First-principles data

PBEsol gives CuCoAl (space group P-62m) (on the lattice of TiCoAl) a near-Fermi-level density of states (DOS, window half-width ≈ 0.2 eV) of 0.824 states/eV per atom, a DOS spin polarization near E_F of -37.54 % and a max. atomic spin moment m_s of 0.590 μB.
PBEsol gives Pt2Ge3Se5 (space group R-3m) (remark: doubtful) a near-Fermi-level density of states (DOS, window half-width ≈ 0.2 eV) of 0.436 states/eV per atom.